| Compound | Symmetry | System | Functional | Remark | Result |
|---|---|---|---|---|---|
| ZrCuGa | Imm2 | - | MS-B86bl | - | mean density of states in a window of roughly ±0.4 eV centred on E$_F$ 0.618 states/eV per atom |
| HgZn$_2$Te$_3$ | P3m1, #156 | - | r²SCAN | - | calculated smallest valence-to-conduction band gap at the same k-point 0.653 eV |
| LaRuIrP2 | P4/nmm | neutral H interstitial, 30-atom cell, from the pure elements | PET-OMAD-S (machine-learned potential) | - | formation energy E$_f$ 0.25 eV |
| BaAgGa$_6$ | P4/mmm, #123 | neutral Ba vacancy (VBa), 32 atoms per supercell | r²SCAN | - | average outward movement of the atoms coordinating the defect site -0.047 angstrom; displacement d$_{max}$ of the most displaced host atom 0.053 angstrom |
| K$_2$GeSe$_3$ | P$\bar{1}$, #2 | Sr substitutional on K (SrK) (site 1 of 2), 1 of 12 replaced | r2SCAN+D3(BJ) | - | calculated widest band gap in the vicinity of the Fermi level 1.804 eV; calculated energy gap between occupied and unoccupied states 0.000 eV |
| KGeF$_2$Cl | P2$_1$/m, #11 | - | HSE | - | unit cell dimension a 5.676 angstrom; b lattice parameter 6.036 angstrom; c 7.285 angstrom; ρ$_{calc}$ 2.585 g/cm3; ⟨d$_{NN}$⟩ 2.123 angstrom; conventional-cell β 107.6 degrees |
| TiCo | Cmcm, #63 | (0 0 1) slab, 6.0 Å thick film | r²SCAN | - | surface energy per unit area 2.50 J/m² |
| Fe3AlGe | R-3m | - | r²SCAN | doubtful | formation energy -0.06 eV per atom |